DFT results

Task: estimate the SevenNet-l3i5 (machine-learned potential) result for the (100) surface plane of LaRhNiSnSb in P4/nmm (4.4 Å film).
Answer: E$_{surf}$ 0.79 J m-2

Task: estimate the HSEsol result for the (110) surface plane of americium monophosphide (AmP) in Fm-3m (10.0 Å film) (remark: doubtful: it includes the strain energy of another functional's geometry).
Answer: E$_{surf}$ 0.93 J m-2

Task: estimate the BEEF-vdW result for the (100) surface of ZrNb2C2 in Immm (8.1 Å film) (remark: doubtful: it includes the strain energy of another functional's geometry).
Answer: E$_{surf}$ 3.15 J m-2

Task: estimate the BLYP result for the (001) surface plane of CrNi$_{2}$ in I4/mmm (10.7 Å film) (remark: doubtful: it includes the strain energy of another functional's geometry).
Answer: E$_{surf}$ 1.58 J m-2

Q: What does N12 give for the (10-11) surface plane of SrAg$_{2}$Te$_{2}$ in P-3m1 (3.5 Å film) (remark: doubtful: it includes the strain energy of another functional's geometry)?
A: The E$_{surf}$ is 0.21 J m-2.

Task: estimate the r2SCAN result for the (11-20) surface plane of V$_{2}$GaC MAX phase (4.4 Å film).
Answer: E$_{surf}$ 2.55 J m-2

Task: estimate the BEEF-vdW result for the (11-20) surface plane of LaPt$_{2}$Ga in P6$_{3}$/mmc (10.9 Å film) (remark: doubtful: it includes the strain energy of another functional's geometry).
Answer: E$_{surf}$ 1.07 J m-2

Q: What does SOGGA give for the (100) surface of YCuS2 in Pnma (19.9 Å film) (remark: doubtful: it includes the strain energy of another functional's geometry)?
A: The E$_{surf}$ is 0.57 J m-2.